{"formula": "Cu3Au-type Pb3Na", "case": "(111) surface plane, terminated by Pb3Na over Pb3Na", "xc": "r2SCAN meta-GGA", "outer atoms move out from slab middle (Na) [Å]": 0.17, "outer atoms move out from slab middle (Pb) [Å]": -0.12}
{"formula": "Sn4CoFe", "sg": "I422", "case": "(100) surface plane, terminated by 2 Sn over FeCo", "xc": "r2SCAN meta-GGA", "work function [eV]": 4.36}